| Crystal | Symmetry | Functional | Formation energy from the elements [eV per atom] |
|---|---|---|---|
| LaPbSbO6 | P312 | PBEsol | -1.9 |
| V4C2AsP3 | Pm | BEEF-vdW | -0.4 |
| Ba2Sr2P2O | I4/mmm | MACE-MPA-0 (machine-learned potential) | -1.6 |
| PdAu3N | Pm-3m | HSE06 | 0.6 |